Crystal	Symmetry	Method	Result
Al₅MgLa₆	Cmmm	r²SCAN	electrons per atom (filled shells, La 5d) 2.3; band centre from the Fermi level (filled shells, La 5d) -1.66 eV; electrons per atom (filled shells, La 4f) 0.1; band centre from the Fermi level (filled shells, La 4f) -0.86 eV; electrons per atom (filled shells, Al 3p) 2.0; band centre from the Fermi level (filled shells, Al 3p) -1.36 eV
PdFeSr₂O₆	R-3	r2SCAN+U	field gradient Vzz (Sr) 2.66 ×10²¹ V/m²; field gradient's asymmetry (Sr) 0.00; quadrupole coupling size (Sr) 19.6 MHz; highest NQR line (Sr) 3.26 MHz; field gradient Vzz (Fe) 0.41 ×10²¹ V/m²; field gradient's asymmetry (Fe) 0.00
BiSc₄SbSe₂	P2/m	r²SCAN	interband ε2 (0.5 eV) 13; interband ε2 (0.75 eV) 16; interband ε2 (1 eV) 11; interband ε2 (1.25 eV) 10; interband ε2 (1.5 eV) 10; interband ε2 (2 eV) 9.0
antiperovskite PbNd₃N	-	r2SCAN+rVV10	unscreened plasma energy of free electrons 4.14 eV; lowest plasmon 10.94 eV; sunlight absorbed by an opaque piece 49 %; daylight through a 10 nm film 33 %; mean interband ε2 from 800 to 2500 nm 18
W₁₄TaTi	Cmmm	r²SCAN	interband ε2 (0.5 eV) 46; interband ε2 (0.75 eV) 33; interband ε2 (1 eV) 36; interband ε2 (1.25 eV) 35; interband ε2 (1.5 eV) 32; interband ε2 (2 eV) 24
TaAsTe	Immm	r²SCAN	states at Fermi level with spin-orbit coupling 0.47 per eV per atom
MgAg₂Rb₃Br₉	P-3m1	r2SCAN+rVV10	electrons per atom (filled shells, Rb 4p) 6.0; band centre from the Fermi level (filled shells, Rb 4p) -9.83 eV; electrons per atom (filled shells, Ag 4d) 9.6; band centre from the Fermi level (filled shells, Ag 4d) -3.75 eV; electrons per atom (filled shells, Br 4p) 5.6; band centre from the Fermi level (filled shells, Br 4p) -1.94 eV
CuCeK₂Cl₈	P-1	r2SCAN+rVV10	nearest neighbours (Cu–Cl) 2.21 Å; nearest neighbours (Ce–Cl) 2.59 Å; nearest neighbours (K–Cl) 3.05 Å
MgLaKBr₆	P-31c	r2SCAN+rVV10 shifted to the HSE06 gap	refractive index at 589 nm (across c) 1.79; refractive index at 589 nm (along c) 1.76
CuNa₂F₅	Imm2	r²SCAN	energy above hull 60 meV/atom; cohesive energy 3.64 eV/atom; density 2.90 g/cm³
Ta₃B₂S	P6₃/mmc	r²SCAN	wavelength (dip in reflectance) 400 nm; reflectance (dip in reflectance) 42 %
LaIr5	P6/mmm	r²SCAN	elastic constant (C11) 314 GPa; elastic constant (C12) 193 GPa; elastic constant (C13) 172 GPa; elastic constant (C33) 483 GPa; elastic constant (C44) 98.3 GPa
Ga₂Y₄Te	I-42d	r²SCAN	shear modulus 35.1 GPa; Young's modulus 88.3 GPa; Poisson ratio 0.26; density 5.61 g/cm³; hydrostatic bulk modulus 60.5 GPa; universal anisotropy index 0.46
SrGeRuO₆	P-31c	r²SCAN	calculated least direct gap 0.51 eV
NpCs₂I₄Cl₂	C2/m	r2SCAN+U	largest spin moment within a sphere 2.94 μB
manganese cordierite Al₄Mn₂Si₅O₁₈	-	r2SCAN+U	bulk modulus 135 GPa